Computed values

Compound, System, Functional, Remark, Energy of adsorption (negative = exothermic) [eV]
Ru(CH2CHCHCH2)(PhEt) adsorbed on Ru(0001) precovered with 7.5 NH per nm², "1.59 nm² cell, PhEt: ethylbenzene", optB88-vdW//rev-vdW-DF2, "the same calculation in rev-vdW-DF2 missed its lab check on clean surfaces; an adsorbate's ring lies on the surface, and has nearly left its metal; the layer has a lower arrangement that the search missed", -1.51